| crystal | symmetry | case | method | remark | result | measured |
|---|---|---|---|---|---|---|
| α-NaS | - | +2% [11-20] uniaxial strain | GGA-PBEsol | - | length of lattice vector a 7.585 angstrom; length of lattice vector c 5.257 angstrom; D_calc 2.066 g/cm3; mean distance to the closest neighbouring atom 2.504 angstrom; d_min(Na–first shell) 2.832 angstrom; d_max from Na to its first coordination shell 2.937 angstrom | unstrained NaS (α, Na2O2 type, P-62m): a = 7.629, c = 5.394 Å (X-ray diffraction), density = 2.01 g/cm³ |
| tetragonal ordered Hf0.75Zr0.25O2 | No. 121 | - | TPSS | doubtful: it includes the strain energy of another functional's geometry | energy relative to the P-4m2 ordering 0.469 meV/atom | - |
| CuAlI3Br | Cm | at 1.5 GPa | PBE+D3(BJ) | doubtful | d_min(Cu–first shell) 2.668 angstrom | - |
| SnSe | - | two-dimensional (2D) nanosheet, -2% equibiaxial in-plane strain | GGA-PBEsol | doubtful: the k-points may have missed a band edge, or a crossing of bands | VBM depth below vacuum 4.0 eV | - |
| spinel Cr2CdSe4 | No. 227 | +2% [111] uniaxial strain | HSE | - | calculated energy gap 1.1 eV | unstrained Cr2CdSe4 (spinel, Fd-3m): optical gap = 1.32 eV (absorption edge) |
| Sb2SeTe2 | - | two-dimensional (2D) nanosheet | GGA-PBEsol | - | effective mass of electrons 0.10 m₀ | - |
| monoclinic Ni4Pd2Co3Fe3 | No. 8 | +3.6% [100] uniaxial strain | GGA-PBEsol | - | magnetization M 1.4 μB per atom | - |
| SnVSe4 | - | two-dimensional (2D) nanosheet, -0.8% equibiaxial in-plane strain | GGA-PBEsol | doubtful | density of states within about 0.2 eV of the Fermi energy 0.388 states/eV per atom; largest single-site spin moment (m_max) 0.000 μ_B; spin polarization near the Fermi level 37.71 % | - |
| tetragonal Ge2Mg2SeTe3 | No. 123 | - | DFT-LDA | - | formation enthalpy -0.5 eV per atom | - |
| trigonal Ru2Mo2CP3 | No. 156 | - | PET-MAD-S 1.6 (machine-learned potential) | - | C44 157.7 GPa; ν_H 0.289; polycrystalline longitudinal sound velocity 6.885 km s⁻¹; transverse sound velocity v_t of the polycrystalline aggregate 3.748 km s⁻¹; elastic-constant Debye temperature T_D 527.8 K | - |
| trigonal PtVSSe3 | No. 156 | sheared by +3% between the [1-100] and [0001] axes | PBE+D3(BJ) | - | mean distance to the closest neighbouring atom 2.468 angstrom; d_min(Se–first shell) 2.486 angstrom; d_max from Se to its first coordination shell 2.559 angstrom | - |
| cubic Fe3MnN | No. 221 | - | revPBE | - | magnetization M 2.0 μB per atom | - |
| Mg7SiN6 | Ibam | -0.8% biaxial strain in the (001) plane | GGA-PBE | - | strain energy per atom 1.183 meV/atom; mean in-plane stress σ_∥ (positive = tensile) -1.980 GPa | - |
| Ge2Al2Se5 | P-3m1 | - | RPBE | doubtful | density of states within about 0.2 eV of the Fermi energy 0.042 states/eV per atom | - |
| monoclinic NbLaPb2O6 | No. 12 | - | GW (G₀W₀@PBEsol) | - | calculated lowest direct band-gap energy E_dir 2.506 eV | - |
| YCI | - | sheet, +4.5% uniaxial strain in its plane, at right angles to a shortest lattice vector | DFT-LDA | - | density of states within about 0.2 eV of the Fermi energy 0.312 states/eV per atom; strain energy per atom 9.475 meV/atom; 2D uniaxial stress σ (positive in tension) 2.961 N/m | - |
| tetragonal Cu2Ni2N | No. 123 | - | r²SCAN | - | largest single-site spin moment (m_max) 0.562 μ_B | - |
| CdPtH6 | R-3m | - | PET-MAD-S 1.6+D3(BJ) (machine-learned potential) | - | B_0 22 GPa | - |
| orthorhombic ordered Zr0.5Ti0.5O2 | No. 65 | -0.75% [001] uniaxial strain | GGA-PBE | - | volume 12 Å³ per atom | - |
| orthorhombic HgSTe4 | No. 59 | at 3 GPa | r²SCAN | - | volume 28 Å³ per atom | - |
| rhombohedral Mn4AgO8 | No. 166 | - | GGA-PBEsol | - | magnetization M 0.8 μB per atom | - |
| orthorhombic AlTi | No. 47 | P4/mmm-ordered | DFT-LDA | - | density of states within about 0.4 eV of the Fermi energy 0.912 states/eV per atom | - |
| MnFePd3Ni3 | Pmmm | - | r²SCAN | - | density of states within about 0.2 eV of the Fermi energy 0.462 states/eV per atom; spin polarization near the Fermi level -43.76 %; largest single-site spin moment (m_max) 3.932 μ_B | - |
| orthorhombic ZrPbO3 | No. 38 | +1.6% (010) biaxial strain, out-of-plane dimension fixed | r²SCAN | - | hole effective mass (harmonic mean over directions) 0.659 m₀; mean in-plane stress σ_∥ (positive = tensile) 4.413 GPa | - |